First-principles data

formula	functional	remark	shortest distance to an Ti atom at the transition state of the lowest-barrier hop [Å]	height above the topmost atom of the clean surface at the saddle point of the lowest-barrier hop [Å]	abs(μ_spin) on the adatom (Hirshfeld, easiest-hop saddle) [Bohr magnetons]
individual Ru atom on the (0001) surface of Ti	GGA-PBEsol	the program warned about an electronic state	2.23	1.56	0.01